The reaction O-SiH(NMe2)2* + H2O → O-SiH(NMe2)(OH)* + HNMe2 (co-reactant's ligand exchange; following O-H* + SiH(NMe2)3 → O-SiH(NMe2)2* + HNMe2; the grafted Si is bonded to one O of the surface) on hydroxylated α-cristobalite SiO2(101) with 4.9 single silanols per nm² (1.63 nm² cell) was studied in ωB97M-V//r²SCAN+rVV10 (remark: not checked against measurements; other bonds change too), where its reaction energy from separated reactants to separated products equals -0.39 eV.

Within DD-r²SCAN, substitutional Au on the Ga site (AuGa) in InGaZnO4 (indium gallium zinc oxide) (P2/m, no. 10) (with its cations ordered, in its lowest form at each charge) (remark: not checked against measurements) is found to have a transition level ε(0/−1) measured from the VBM of 2.99 eV, a rate of change with pressure of E_T − E_V for the (0/-1) level of 12 meV/GPa and a rate of change with pressure of E_C − E_T for the (0/-1) level of 11 meV/GPa.

Within r2SCAN meta-GGA, Mo substituting for Si at the coincidence interface of tetragonal MoSi2(110) with bcc Ta(110) (one antisite atom per 1.06 nm², matched at 3:7 surface cells, rotated by 24.7°, Ta strained by 1.4% and -3.1%) (remark: not checked against measurements; an idealized interface, with no sites tried inside the Ta; the conductor would break within itself first) is found to have an antisite segregation energy to the free MoSi2 fracture surface relative to a substitutional site in bulk MoSi2 (negative if bound) of -3.02 eV.

An In atom (bonded to 6 O; 2.96 Å from the defect) at interstitial H (charge -1; as H on metal; nearest metals In at 2.0 Å, In at 2.0 Å, In at 2.5 Å, In at 3.0 Å and Zn at 3.1 Å) in a-In–Ga–Zn–O with cation ratio In:Ga:Zn = 10:1:1 was studied in r2SCAN meta-GGA (remark: not checked against measurements; a learned potential made the glass; usually not the lowest form at this charge; without the cell's charged background, about 0.2 eV higher per unit of positive charge; with the core hole its sign may differ), where its initial-state contribution to the In 1s binding energy shift from the average over In atoms in the defect-free film equals -0.18 eV and its change in the atom's initial-state In 1s binding energy on introducing the defect equals -0.04 eV.

the aqueous conversion of [Y(HPO4)(H2O)8]⁺ (capped square antiprismatic, singlet, ligand bound by 1 phosphoryl O, protonated at phosphoryl O) to [Y(HPO4)(H2O)7]⁺ (square antiprismatic, singlet, ligand bound by 1 phosphoryl O, protonated at phosphoryl O) (balanced by liquid water; ligand, in any protonation state: phosphate) was studied in ωB97M-V/SMD//B3LYP-D4 with no outer waters (remark: not checked against measurements), where its standard ΔG at 25 °C equals -7.6 kJ mol⁻¹.

Within ωB97M-V/SMD//B3LYP-D4, Si–O bond cleavage in Si(OSiH3)3-OH (a cluster model of SiO2) by HCl in aqueous solution (3 further explicit waters, etchant at 1 mol/L, its parts already together, direct path with no adduct) (remark: this method missed its lab check) is found to have a Gibbs free energy of activation ΔG‡ at 25 °C for the greatest climb from the reactants or any previously reached minimum of 77.1 kJ mol⁻¹ and a log10 of the per-bond transition state theory rate in s⁻¹ at 25 °C with 1 M preformed etchant complex of -0.7.

Within ωB97M-V/SMD//B3LYP-D4, the first transition state in the aqueous oxidation of the Si-Si bond of Si(SiH3)F2-SiH3 (a cluster model of silicon) by H2O2 with H3O⁺ (3 further explicit waters, etchant at 1 mol/L, its parts already together, multistep oxidation; at this point: Si-O forms and H transfer) is found to have a Si-Si WBO (bond to leaving group) of 0.93, a central Si atomic charge (IAO) of 1.14 e, an intrinsic atomic orbital (IAO) charge of the departing silicon of 0.34 e and a Wiberg bond index of the forming Si–O bond of 0.40.

Within r²SCAN + T-matrix and Boltzmann transport, substitutional Au on the Al site (AuAl) in corundum (aluminium oxide) (charge +2, no free-carrier scattering, 1e20 defects/cm³, averaged over directions) (remark: this method missed its lab check on dopants that give free carriers; the defect's scattering is probably a little low; may not be converged in the phonon mesh) is found to have a reduction in lattice thermal conductivity at 300 K of 37 % and an extra thermal resistivity at T = 300 K of 15 m K/kW.

The reaction N-H* + HfCpCl3 → N-HfCl3* + CpH (HfCpCl3 = trichloro(cyclopentadienyl)hafnium) on non-crystalline Si3N4 with 4.3 surface NH2 and 4.3 surface NH per square nanometer (1.16 nm² cell) was studied in r²SCAN+rVV10 (remark: one patch of a glass that a learned potential made; the slab has a lower form), where its H–C separation at the saddle point for the bond that forms equals 1.39 Å, its Hf–N separation at the saddle point for the bond that forms equals 2.19 Å, its d_TS(N–H) of the bond cleaved in the reaction equals 1.40 Å and its lower bound on the magnitude of the imaginary vibrational frequency at the transition state equals 1228 cm^-1.

AlH2(dmap) adsorbed on Al-terminated θ-CuAl2(001) (dmap: 1-dimethylamino-2-propoxide) was studied in rev-vdW-DF2, where its ΔZPE of adsorption equals 0.05 eV, its Bader charge on the adsorbate (net) equals -0.84 e, its work function change upon adsorption at one adsorbate per 1.46 nm² equals -1.28 eV and its highest-frequency harmonic mode of the adsorbate equals 3053 cm^-1.

Within DFT-LDA, wurtzite AlN co-doped with Sr (12.5% of cation sites) and Ti (12.5% of cation sites) (stress-free, one quasi-random Al36Sr6Ti6N48 cell, single domain) (remark: not checked against measurements) is found to have a piezoelectric coefficient e33 of 1.44 C m⁻², a piezoelectric coefficient e31 of -0.51 C m⁻², a piezoelectric coefficient e15 of -0.37 C m⁻² and an effective e31 of a clamped film of -1.11 C m⁻².

Within r2SCAN meta-GGA, a regular O atom near the interface of amorphous Al2O3 on ZnO(11-20) (0.8 Å into the amorphous Al2O3 from interface 2, total charge +1, reaction: O-H → H on another O, sought towards the channel's middle) (remark: one path at one site in one model; the products have a lower arrangement; only H's modes are counted; not checked against measurements) is found to have a ΔZPE of the forward barrier for H of -0.135 eV, a zero-point vibrational energy (ZPVE) correction to the forward barrier height, deuterium case of -0.096 eV, a zero-point energy correction to the reverse barrier for hydrogen of -0.144 eV, a ZPVE correction to the reverse reaction barrier with D of -0.102 eV, a ZPE correction to ΔE_rxn with ordinary hydrogen (protium) of 0.009 eV and a zero-point vibrational energy (ZPVE) correction to the energy of reaction, deuterium case of 0.006 eV.

(allyl)(cyclopentadienyl)palladium adsorbed on bare Cu(111) (coverage 1.14 per nm², intact) was studied in r²SCAN+rVV10 (remark: this method missed its lab check; partly dissociated, with a bond stretched by over 18%), where its E_ad (negative values indicate attraction to the surface) equals -1.53 eV.

Interstitial Br in C (Fd-3m) (in the lowest form on its migration path) was studied in DFT (PBEsol) (remark: the same calculation in r2SCAN missed its lab check), where its algebraically smallest eigenvalue of P_ij, the elastic dipole tensor, in the +1 charge state with E_F at the valence-band edge (positive if the crystal expands) equals 46.2 eV, its intermediate principal component of the defect elastic dipole in charge state +1, Fermi energy at the valence-band maximum, positive for a defect that expands the host equals 48.3 eV and its P_max(q = +1, E_F = E_VBM), largest eigenvalue of the elastic dipole tensor (positive = expansion) equals 98.8 eV.

Within ωB97X-D3(BJ), the reactant complex of the gas-phase protolysis MoO2Br2 + N2H4 → MoO2(NH2NH)Br + HBr (singlet) is found to have a H–Br distance (bond formed in the reaction) of 2.88 Å and a Mayer bond index of the H-Br bond that the reaction creates of 0.00.

The C–N complex (CSi–NSi) in elemental silicon-I (charge 0, spin 1/2, about C3v symmetry, nucleus: Si with 4 Si at 2.35 to 2.36 Å, 6.14 Å from the atom with the most spin, mean of 3 alike) was studied in PBEsol on HSE06 geometries (remark: sensitive to the k-mesh; the isotropic part lacks core polarization), where its Fermi-contact hyperfine coupling a for silicon-29 equals -3.85 MHz and its silicon-29 dipolar hyperfine coupling constant (A∥ − A_iso)/2 equals -1.34 MHz.